Calculated properties

the reaction Ir(hfac)* + O* → Ir* + CF3C(O)2CHC(CF3)O* on Ir(211), hfac: hexafluoroacetylacetonate
functional: rev-vdW-DF2
remark: the barrier may be too low, as DFT didn't follow the whole path; a much lower path may exist
stretched Ir-O bond length in the TS geometry (bond breaking): 2.87 Å
transition-state C–O distance for the bond being formed: 1.75 Å
imaginary frequency of the transition state (magnitude, rigid slab): 247 cm-1
net atomic Bader charges summed over the adsorbate in the transition state: -1.58 e
ZPE correction to E_a,fwd: -0.03 eV